Compound & Symmetry & System & Functional & Remark & Change in defect formation energy at +1% strain under uniaxial stress along [100] for charge state +1, most favorable orientation, Fermi level at the VBM [meV] \\
\hline
rhombohedral LaAlO3 & R-3c & N on O's site next to a vacancy of La, in its lowest form at each charge & HSE06 hybrid DFT & rough, as the host's stress is far from linear; the supercell may bias an open shell's anisotropy; it may have changed its form; not checked against measurements & -26 \\